DFT results

1. tetragonal O$_6$Sn$_2$TiZr (P4/mmm, tetragonal), 12 GPa: PET-OMAD-S (machine-learned potential) average volume per atom 12.2 Å^3/atom
2. MoO$_6$W, isolated sheet: HSE06 computed min. direct gap 3.371 eV
3. TaVS5 (Pm): PBE heat of formation -0.49 eV per atom
4. hexagonal Al$_4$NPS$_3$ (P$\bar{6}$m2, hexagonal): PET-OMAD-S (machine-learned potential) lowest optical-branch frequency at the BZ center (negative for an imaginary mode) -234.4 cm⁻¹